Q: What does r2SCAN give for iron-site platinum in rhombohedral FeBiO₃ (on 1 of 8 sublattice sites)?
A: The substitution energy E_sub is 3.95 eV.

Task: estimate the r2SCAN result for aluminum-site lead in L21 AlCo₂Zr (on 1 of 8 sublattice sites).
Answer: substitution energy E_sub 1.70 eV

Task: estimate the PBEsol result for aluminum-site tin in AlFe₄Si₃ in P4/mmm (on 1 of 4 sublattice sites).
Answer: substitution energy E_sub 2.59 eV

Q: What does MACE-MPA-0+D3(BJ) (machine-learned potential) give for aluminum-site zinc in low-cristobalite AlPO₄ in C222₁ (on 1 of 4 sublattice sites)?
A: The substitution energy E_sub is 5.89 eV.

Q: What does r2SCAN give for Zn substituting for Pd (site 2 of 3) in IrPd5 in P-6m2 (1 in 45)?
A: The substitution energy E_sub is -1.58 eV.

Task: estimate the HSE06 result for tellurium-site chlorine (next to 1 Cd and 3 Zn) in Zn₂HgCd₃Te₆ in Pm (on 1 of 12 sublattice sites) (remark: doubtful: it includes the strain energy of another functional's geometry).
Answer: substitution energy E_sub 0.93 eV

Q: What does SG4 give for bismuth-site antimony (3-fold site) in BiAt in C2/m (on 1 of 12 sublattice sites) (remark: doubtful: it includes the strain energy of another functional's geometry)?
A: The substitution energy E_sub is 0.07 eV.

Q: What does optPBE-vdW give for Ir substituting for Au in Au in Fm-3m (1 in 27) (remark: doubtful)?
A: The substitution energy E_sub is 1.08 eV.

Q: What does MS1 give for scandium-site tungsten (9-fold site) in SnRu₅Sc₆ in C2/m (on 1 of 12 sublattice sites) (remark: doubtful: it includes the strain energy of another functional's geometry)?
A: The substitution energy E_sub is 1.17 eV.

Q: What does r2SCAN+SOC give for gold-site platinum in Au₂NiSc₃ in P4/mmm (on 1 of 8 sublattice sites)?
A: The substitution energy E_sub is -0.82 eV.

Task: estimate the PBEsol result for oxygen-site sulfur (site 4 of 4) in ZnBa₂Si₂O₇ in C2/c (on 1 of 14 sublattice sites).
Answer: substitution energy E_sub 3.16 eV

Q: What does PET-OMat-S (machine-learned potential) give for arsenic-site silicon in B8 AlAs (on 1 of 36 sublattice sites)?
A: The substitution energy E_sub is 1.18 eV.

Task: estimate the r2SCAN result for bismuth-site tungsten in BiCu₃Se₄ in I-42m (on 1 of 4 sublattice sites).
Answer: substitution energy E_sub 0.42 eV

Q: What does PET-OMat-S (machine-learned potential) give for iridium-site beryllium in IrO₂ in P4₂/mnm (on 1 of 8 sublattice sites)?
A: The substitution energy E_sub is -2.43 eV.

Task: estimate the r2SCAN+SOC result for iodine-site tellurium (site 2 of 3) in ZrI₂Cl in Amm2 (on 1 of 16 sublattice sites) (remark: doubtful: it includes the strain energy of another functional's geometry).
Answer: substitution energy E_sub 0.44 eV

Task: estimate the r2SCAN+rVV10 result for Ni substituting for Pt (site 4 of 4) in V2Pt9Au in P4/mmm (1 in 18) (remark: doubtful: it includes the strain energy of another functional's geometry).
Answer: substitution energy E_sub 0.29 eV